First-principles data

crystal	symmetry	method	computed smallest direct gap [eV]
AlB4N5	I-4m2	evGW0@r2SCAN	5.329